Calculated properties

rev-vdW-DF2 gives the (101) surface of NbAl3 (I4/mmm) (outer planes as cut: Nb/Al/Al/Al at depths of 0.0/0.9/1.8/2.6 Å, axes: 3.8 × 3.8 × 8.6 Å) (remark: not checked against measurements) a surface energy γ (at mid-range chemical potentials) of 3.4 J m-2, a surface energy γ (Al-poor limit) of 3.0 J m-2 and a surface energy γ (Al-rich limit) of 3.7 J m-2.
r2SCAN on r2SCAN+rVV10 geometries gives a free-standing ZrO$_{2}$ slab (parent phase: antipolar orthorhombic Pbca, orientation: (010), cation layers: 6) (hkl in the 10.1 × 5.3 × 5.1 Å cell setting, NH-for-O substitution at 2 per 51 Å² on each face) (remark: not checked against measurements) a surface energy γ (mean of both faces, relative to the crystal and free NH3 and H2O at 0 K) of 2.4 J m-2, an E$_{rel}$ w.r.t. bulk monoclinic P21/c, NH$_{3}$(g) and H$_{2}$O(g) at 0 K of 680.1 meV per cation, a total energy of the corresponding bulk phase relative to the bulk m-phase (P21/c) of 39.8 meV per cation and an energy per O-to-NH exchange on the clean film by reaction with NH$_{3}$ and loss of H$_{2}$O (products minus reactants) of 1.093 eV.